{"compound": "trigonal hafnium oxide (HfO₂)", "space_group": "P-3m1", "system": "strained +3.6% in shear between [11-20] and [0001]", "method": "DFT (LDA)", "strain-induced change in total energy [meV per atom]": 0.100, "shear stress τ [GPa]": 0.066}
{"compound": "cubic BaSrHfZrO₆", "space_group": "F-43m", "system": "biaxially strained by +1% in the (001) plane", "method": "DFT-PBE", "strain-induced change in total energy [meV per atom]": 2.870, "mean in-plane normal stress in the tension-positive convention [GPa]": 3.341}
{"compound": "t-tellurium", "system": "biaxially strained by +2% in the (0001) plane", "method": "DFT-PBEsol", "strain-induced change in total energy [meV per atom]": 2.499, "mean in-plane normal stress in the tension-positive convention [GPa]": 0.742}
{"compound": "orthorhombic GeSiO₄", "space_group": "Cmmm", "system": "under uniaxial strain of +1% in the [010] direction", "method": "DFT (LDA)", "strain-induced change in total energy [meV per atom]": 1.175, "uniaxial normal stress (compression negative) [GPa]": 5.113}
{"compound": "In4Te2SeS", "space_group": "P3m1", "system": "-3% biaxial strain in the (0001) plane", "method": "SevenNet-l3i5+D3(BJ) (machine-learned potential)", "strain-induced change in total energy [meV per atom]": 10.43, "mean in-plane normal stress in the tension-positive convention [GPa]": -1.756}
{"compound": "monoclinic Li₂N₂S₃O₃", "space_group": "C2", "system": "under uniaxial strain of +1% in the [100] direction", "method": "PBE+D3", "strain-induced change in total energy [meV per atom]": 0.231, "uniaxial normal stress (compression negative) [GPa]": 0.501}
{"compound": "orthorhombic Co₂Al₁₃Cd", "space_group": "Amm2", "system": "biaxially strained by -1% in the (001) plane", "method": "CHGNet 0.3.0 (machine-learned potential)", "remark": "doubtful: it relaxed to a cell whose proportions differ from the given one's by over 8%", "strain-induced change in total energy [meV per atom]": 0.867, "mean in-plane normal stress in the tension-positive convention [GPa]": -0.802}
{"compound": "InGaN2", "space_group": "P3m1", "system": "+3% biaxial strain in the (0001) plane", "method": "GFN1-xTB (tight binding)", "strain-induced change in total energy [meV per atom]": 12.46, "mean in-plane normal stress in the tension-positive convention [GPa]": 4.317}